DFT results

When HfIrGe in P-62m is calculated with r2SCAN meta-GGA, the shortest Ir–Ge distance is 2.50 Å and the shortest Hf–Ge distance is 2.78 Å.